MACE-MPA-0 (machine-learned potential) run on Sn2Ge2SSe3 in #160, +1.5% [11-20] uniaxial strain (remark: doubtful: it relaxed to a cell whose proportions differ from the given one's by over 8%; without LO-TO splitting) finished: top zone-centre optical mode = 213 cm⁻¹
GFN1-xTB (tight binding) run on Ga2AlPAs2 in #156 (remark: without LO-TO splitting) finished: top zone-centre optical mode = 363 cm⁻¹
PET-MAD-S 1.6 (machine-learned potential) run on ScZr4Cd in Cmmm (remark: without LO-TO splitting) finished: top zone-centre optical mode = 191 cm⁻¹
MACE-MPA-0 (machine-learned potential) run on Ba3SiS4O in #160 (remark: without LO-TO splitting) finished: top zone-centre optical mode = 854 cm⁻¹
DFT-HSE06 run on ScMoV4 in #216 (remark: without LO-TO splitting) finished: top zone-centre optical mode = 285 cm⁻¹
SG4 run on IrPtSn4 in #123, (001) in-plane biaxial strain of -1.6% (remark: without LO-TO splitting) finished: top zone-centre optical mode = 188 cm⁻¹
PET-OMat-S (machine-learned potential) run on Ag2HgGeTe4 in #121 (remark: without LO-TO splitting) finished: top zone-centre optical mode = 203 cm⁻¹
DFT-PBEsol run on CdHgZn2S4 in #160, -4.5% [11-20] uniaxial strain (remark: without LO-TO splitting) finished: top zone-centre optical mode = 336 cm⁻¹